Simulation summary

## amorphous SiO2 surface with 1.4 free OH/nm², etch step (*O)Si(OH)3 + H2O(g) + H2O(g) → *OH + H2O(g) + Si(OH)4(g) (H2O breaking the last Si-O back bond, with a second H2O as the proton's relay; once the site has reacted with 2 H2O), at the Si that starts bonded to O at 1.62, O at 1.62, O at 1.63 and O at 1.64 Å, whose 1.64 Å bond breaks, 1.45 nm² cell
r2SCAN+rVV10 results
remark: this method missed its lab check on barriers; a higher saddle may lie on the way; one patch of a glass that a learned potential made; one site of one small amorphous model; the surface is metastable, as it has a lower form
activation energy from the adsorbed state: 1.09 eV
saddle-point energy relative to the separated-reactant asymptote: -0.24 eV
reverse barrier from the adsorbed products: 0.69 eV
effective activation energy E_a,eff (largest rise from any state to any subsequent state, desorption included): 2.28 eV